Computed values

hydroxylated monoclinic HfO2(-111), with 2.3 terminal OH and 2.3 bridging OH per nm², Hf atom (bonded to 4 I, and to O of the surface) of intact adsorbed HfI4, coverage 0.76 per nm² by r²SCAN ΔSCF on r²SCAN+rVV10 geometries (remark: its lab check passed, but had no case like this; at best metastable, as a reacted form is lower; a bond of the surface opens; less sure for a transition metal in a compound) => Hf 4f7/2 BE shift from the substrate signal 0.78 eV, initial-state contribution to the Hf 4f7/2 core-level shift relative to the substrate peak 1.22 eV, screening component of the substrate-referenced hafnium 4f7/2 binding-energy shift -0.44 eV